Cr3Ir (space group Pm-3n)
functional: DFT (PBEsol)
D(E) averaged from about 0.4 eV below to about 0.4 eV above EF: 1.355 states/eV per atom

Cl4NaOOs (space group #12), isolated sheet, 2-layer
functional: v2-sregTM
vacuum work function: 7.04 eV

Ba2Sr7, (10-11)-oriented slab, t_film ≈ 10 Å, surface ∥ parent {811}_cubic, outermost Sr → Eu
functional: HISS
calculated electronic band gap: 0.00 eV

Sc2SbBi (space group P63/mmc)
functional: r2SCAN meta-GGA
E_f: -1.01 eV/atom

GeS3Sc4(100) surface (space group #139), 13.1 Å thick
functional: vdW-DF-C09
D(E) averaged from about 0.2 eV below to about 0.2 eV above EF: 0.411 states/eV per atom

Ag4Sc(110) surface (space group #87), 13.8 Å thick
functional: r2SCAN meta-GGA
E_surf: 1.34 J/m²

RhCo2Ni9 (space group P4/mmm), neutral Ni vacancy (site 2 of 4), 48-atom cell
functional: r2SCAN+rVV10
D(E) averaged from about 0.4 eV below to about 0.4 eV above EF: 1.063 states/eV per atom
spin polarisation in the vicinity of the Fermi level: -70.19 %
net spin magnetisation per cell: 46.42 μ_B
max. atomic spin moment ms: 2.088 μ_B

Ag4Ga5Zn2(110) surface (space group #12), 8.7 Å thick
functional: DFT (PBEsol)
vacuum work function: 4.27 eV

scheelite gadolinium niobate(001) surface, 8.3 Å thick
functional: HSEsol
ionization energy: 8.25 eV

Te8Ti5 (space group #12), neutral Ti_i, 26-atom cell, Te-rich growth conditions
functional: PET-MAD-S 1.6 (machine-learned potential)
E_form: 1.66 eV

Ca3Ga3HfIr3Ti2 (space group #44)
functional: DFT (PBEsol)
remark: doubtful
static relative permittivity: 40.7

HfMg3Ni3Zr2 (space group #38)
functional: r2SCAN+rVV10
D(E) averaged from about 0.4 eV below to about 0.4 eV above EF: 0.788 states/eV per atom
formation energy referenced to the P-62m phases of MgZrNi and MgHfNi: 0.153 meV/atom

CuLa3Pt(010) surface (space group #12), 6.1 Å thick
functional: PET-MAD-S 1.6 (machine-learned potential)
E_surf: 1.08 J/m²

FLaO3Se(001) surface (space group #11), 6.7 Å thick
functional: HSE06 hybrid DFT
CBM depth below vacuum: 0.89 eV

cubic Rb3Bi (space group Fm-3m), (110) surface, 6.3 Å film
functional: r2SCAN+SOC
remark: doubtful: it includes the strain energy of another functional's geometry
E_surf: 0.17 J/m²

AgTi, (101)-oriented slab, ~14 Å thick, outermost Ag replaced by Au
functional: HSE06 hybrid DFT
calculated electronic band gap: 0.00 eV

Hf2S10Ti2Zr (space group #156), Br_S (site 8 of 10), 1 in every 30 substituted
functional: DFT-LDA
remark: doubtful: it includes the strain energy of another functional's geometry
substitutional energy: -0.19 eV

Mo3Se8Ta (space group #25)
functional: DFT-LDA
D(E) averaged from about 0.4 eV below to about 0.4 eV above EF: 0.331 states/eV per atom

Fe2Ni3Pt3 (space group #22), neutral Ni_Pt (next to 4 Fe, 4 Ni and 4 Pt), 32-atom host supercell, chemical potentials taken from the elemental phases
functional: WC
remark: doubtful: it includes the strain energy of another functional's geometry
E_form: 0.36 eV

AuGeLa, (11-20)-oriented slab, ~9 Å thick, indexed on the ordered crystal's axes, outermost Au replaced by Ag
functional: DFT (PBEsol)
vacuum work function: 3.58 eV

CFLaN2 (space group #63), As_N, 1 in every 20 substituted
functional: DFT (PBEsol)
remark: doubtful: two programs disagree under PBEsol
substitutional energy: 3.99 eV

AlPt3(311) surface (space group #221), 7.0 Å thick
functional: HSE06 hybrid DFT
remark: doubtful: it includes the strain energy of another functional's geometry
E_surf: 2.03 J/m²

SnGe5Te6 (space group Pm), neutral Te vacancy (site 3 of 4), 24-atom cell
functional: TASK
calculated largest spacing between adjacent energy levels near the Fermi level: 0.286 eV
calculated highest occupied to lowest unoccupied eigenvalue gap: 0.000 eV

CSe5Y6(010) surface (space group #12), 11.9 Å thick
functional: DFT-LDA
remark: doubtful: it includes the strain energy of another functional's geometry
E_surf: 1.04 J/m²

CoPtSi (space group #129)
functional: DFT (PBEsol)
volume per atom: 12.5 Å^3/atom

CaGaPt2Si (space group #67), Fe_Pt (5-fold site), 1 in every 12 substituted
functional: r2SCAN+rVV10
D(E) averaged from about 0.4 eV below to about 0.4 eV above EF: 0.516 states/eV per atom
spin polarisation in the vicinity of the Fermi level: -4.27 %
net spin magnetisation per cell: 2.885 μ_B
max. atomic spin moment ms: 2.592 μ_B

Ti6CO2 (space group P-31m), N substituting for O, 1 in 6
functional: r2SCAN meta-GGA
substitutional energy: 1.76 eV

Cd4S4SeZn (space group #44)
functional: DFT (PBEsol)
volume per atom: 24.1 Å^3/atom

CaPb2Te3(010) surface (space group #71), 6.4 Å thick
functional: HSE06 hybrid DFT
ionization energy: 4.81 eV

O3RhSm (space group #62)
functional: HSE12
magnetic moment: 1.00 μB/atom

ZrCuSn (space group Pnma), (010) surface, 8.6 Å film
functional: HSE06 hybrid DFT
vacuum work function: 4.18 eV

gadolinium indate (space group #185), Zn_In, 1 in every 6 substituted
functional: DFT (PBEsol)
length of lattice vector a: 6.304 Å
lattice constant c: 12.18 Å
average bond length at the dopant site (5 nearest neighbors): 2.038 Å
relative variation of the volume per atom: -1.816 %